Simulation summary

Formula & System & Theory & Remark & Lower limit of log10 of the uptake rate on Mo(110) over that on methylated SiO2 (250 °C) & Lower limit of log10 of the uptake rate on Mo(110) over that on methylated SiO2 (400 °C) & Lower limit of log10 of the uptake rate on Mo(110) over that on methylated SiO2 (550 °C) & Upper limit of log10 of the uptake rate on Mo(110) over that on methylated SiO2 (250 °C) & Upper limit of log10 of the uptake rate on Mo(110) over that on methylated SiO2 (400 °C) & Upper limit of log10 of the uptake rate on Mo(110) over that on methylated SiO2 (550 °C) \\
\hline
bare Mo(110) versus amorphous SiO2 with 4.1 Si-CH3 per nm² & initial uptake of MoCl5 with no inhibitor, precursor pressure at the surface 10 Pa & transition-state theory on rev-vdW-DF2//r²SCAN+rVV10 (no better than guessing on published processes) & this method missed its lab check on sticking probabilities; first steps on ideal surfaces, not a film's selectivity; one patch of a glass that a learned potential made; the limits are for a further step that takes 1 s or no time; the slab may have a lower form; this approach missed its lab check on selectivity; uptake on Mo(110) may be too high & 18.9 & 15.8 & 13.8 & 22.2 & 18.4 & 16.0 \\